Simulation summary

When BeZn2SSe2(11-20) surface (space group #156) (thickness t = 3.8 Å) is calculated with r²SCAN, the avg. NN distance rNN is 2.199 angstrom, the film thickness (nucleus to nucleus) is 2.554 angstrom and the minimum interatomic distance is 2.004 angstrom.
When VMoN2 (space group #194) is calculated with GGA-PBE, the average volume per atom is 9.3 Å³ per atom.